Calculated properties

## monoclinic Na2 O7 U2 (C2/m, #12)
r²SCAN results
high-frequency dielectric constant ε∞ used in the polaron model: 4.03

## SbS2 (C2/m)
perturbation theory for the dielectric response (r²SCAN) results
high-frequency dielectric constant ε∞ used in the polaron model: 10.68

## zinc-blende GaP (F-43m)
perturbation theory for the dielectric response (r²SCAN) results
high-frequency dielectric constant ε∞ used in the polaron model: 9.32

## monoclinic Ca3 O6 Te1 (P2_1/c, #14)
perturbation theory for the dielectric response (r²SCAN) results
high-frequency dielectric constant ε∞ used in the polaron model: 3.44